DFT results

At the MACE-MPA-0+D3(BJ) (machine-learned potential) level, ScAsS4 [P-1] shows an enthalpy of formation of -0.86 eV atom⁻¹.
At the r²SCAN level, CaMgSn2O6 [Imm2] shows an enthalpy of formation of -2.32 eV atom⁻¹.